[r2SCAN+rVV10] ThCr2Si2-type Co₂BaAs₂ (remark: another defect is cheaper): lowest formation energy of an AB + BA antisite defect pair = 4.77 eV
[the study of doping limits (r2SCAN, against HSE06's band edges)] TiY₂O₅ [Cmc2₁]: upper limit of the Fermi level under n-type doping, measured down from the CBM = 0.90 eV, Fermi-level limit for hole doping, measured upward from the top of the valence band = 2.15 eV